Simulation summary

At the HSE06 level, barium nitride hydride [R3m, rhombohedral] shows a calculated largest energy gap near the Fermi level of 2.348 eV and a calculated E_LUMO − E_HOMO of 2.348 eV.
At the vdW-DF2 level, the neutral Ir vacancy in ordered Zr0.5Ti0.5IrCoZn [P-4m2, tetragonal] (32-atom supercell) shows a density of states N(E) averaged over approximately EF ± 0.4 eV of 0.451 states/eV per atom.
According to HSE06, a (11-20) slab of Au2InSn [R3m, rhombohedral] (4.0 Å thick film) (remark: doubtful: it includes the strain energy of another functional's geometry) has a γ_surf of 0.55 J m⁻².
According to HSE06, ordered K0.6Na0.4I [Immm, orthorhombic] has a calculated largest energy gap near the Fermi level of 4.665 eV and a calculated E_LUMO − E_HOMO of 4.665 eV.
At the SOGGA level, Sc6Sb5Se [C2/m, monoclinic] shows a density of states N(E) averaged over approximately EF ± 0.4 eV of 0.289 states/eV per atom.
According to PBEsol, the (100) surface of Fr2TaOCl5 [I4mm] (7.1 Å film) has an electron affinity (EA) of 3.80 eV.
According to rev-vdW-DF2, neutral Mg on the Pt site (next to 4 Al and 8 Pt) in MgPt6Al [P4/mmm, tetragonal] (32-atom cell, μi = μi(pure element)) (remark: doubtful: it includes the strain energy of another functional's geometry) has a formation enthalpy of -0.62 eV.
At the HSE06+D3(BJ) level, Hf2PSe2 [R-3m] shows a density of states N(E) averaged over approximately EF ± 0.2 eV of 0.234 states/eV per atom.
At the PBEsol level, a (001) slab of Au2Ag8Zn [C2/m, monoclinic] (12.3 Å thick film) shows an E_vac − EF of 4.45 eV.
At the PBEsol level, BaGeP2 [I-42d] shows a formation enthalpy of -0.60 eV per atom.
At the HSE06 level, a (110) slab of Fe5PtPd3Ni [P4mm, tetragonal] (5.6 Å thick film) shows an E_vac − EF of 4.46 eV.
At the r²SCAN+D3(BJ) level, a neutral Zr vacancy (site 1 of 2) in HfZr2TaSe8 [P2/m] (24-atom cell, from the pure elements) (remark: doubtful: two programs disagree under rev-vdW-DF2) shows a formation enthalpy of 7.64 eV.
At the PET-OMat-S (machine-learned potential) level, ScNi2Sb [P6_3/mmc, hexagonal] shows a mean atomic volume of 16.0 Å³/atom.
At the LDA level, a (001) slab of ScPtAg [P4/nmm, tetragonal] (8.7 Å thick film) (remark: doubtful: it includes the strain energy of another functional's geometry) shows a γ_surf of 1.74 J m⁻².
According to PBEsol, SrCaIrGaO6 [Cm, monoclinic] has a formation enthalpy of -2.01 eV per atom.
At the r²SCAN+SOC level, V3WRh8 [C2/m, monoclinic] (remark: doubtful: it includes the strain energy of another functional's geometry) shows a formation enthalpy of -0.28 eV per atom.
According to r2SCAN, a (101) slab of Sc2RuZn2 [I4/mmm, tetragonal] (12.6 Å thick film) has a mean nearest-neighbor separation of 2.628 Å, a film thickness t from the outermost nuclear positions of 12.08 Å and a min. internuclear distance of 2.493 Å.
At the r²SCAN+D3(BJ) level, a neutral Sb vacancy (site 1 of 3) in Sb3AsTe3 [C2/m] (42-atom cell) shows an average outward relaxation of the first-neighbor shell around the defect of 0.424 Å and a maximum host-atom displacement Δr_max of 0.522 Å.
At the r2SCAN level, Ca2Zn7Cu5Ge4 [Fmm2, orthorhombic] shows a mean atomic volume of 15.9 Å³/atom.
According to PBEsol, a (100) slab of PdPtGe [P4/nmm, tetragonal] (3.8 Å thick film) has a γ_surf of 1.41 J m⁻².
According to LDA, Zn substituting for Fe in Mg2Fe3P [R-3m] (1 in 12) (remark: not the ground state; doubtful: it includes the strain energy of another functional's geometry) has a substitutional energy of 0.32 eV.
At the MACE-MPA-0 (machine-learned potential) level, Cr2Co5Ir [I4/mmm, tetragonal] shows a mean atomic volume of 11.6 Å³/atom.
At the PBEsol level, the (11-20) surface of Mn2FeCo [R3m] (7.3 Å film) (remark: doubtful) shows a γ_surf of 3.18 J m⁻².
At the HSE06 level, a (11-20) slab of Nb2AuC [R3m, rhombohedral] (9.4 Å thick film) shows an E_vac − EF of 3.39 eV.
According to r2SCAN, neutral Co on the Nb site in Nb2Co3Cu [R-3m, rhombohedral] (24-atom cell, μi = μi(pure element)) (remark: doubtful: the cells may be in different spin or electronic states, so their differences needn't come from the stated change) has a formation enthalpy of -1.72 eV.
At the PBEsol level, a (100) slab of ordered Rb0.8K0.2I [I4/mmm, tetragonal] (10.2 Å thick film) shows an electron affinity (EA) of 1.84 eV.
According to HSEsol, a (100) slab of Co3Si [Pmmn, orthorhombic] (5.9 Å thick film) has a density of states N(E) averaged over approximately EF ± 0.2 eV of 0.236 states/eV per atom, a near-EF spin polarization of 20.62 % and a maximum atom-resolved spin moment of 1.992 Bohr magnetons.
According to r2SCAN, a (010) slab of ordered In0.5Al0.5As0.25Sb0.75 [P1, triclinic] (4.4 Å thick film) has a γ_surf of 0.45 J m⁻².
According to PBEsol, neutral Cu in an interstitial position in Si4CGe3 [C2, monoclinic] (64-atom cell, μi = μi(pure element)) (remark: doubtful) has a formation enthalpy of 1.26 eV.
According to PET-MAD-S 1.6 (machine-learned potential), the (010) surface of Ba2InPbP [P21/m] (9.5 Å film) has a γ_surf of 0.62 J m⁻².
According to SevenNet-l3i5 (machine-learned potential), Mn substituting for Ni in YNiIn2 [Cmcm] (1 in 8) has a substitutional energy of 1.07 eV.
According to vdW-DF3-opt2, a (100)-oriented film of BaPdGe3 (≈9 Å thick, Pd → Pt substitution at the outermost Pd sites) has an E_vac − EF of 4.00 eV.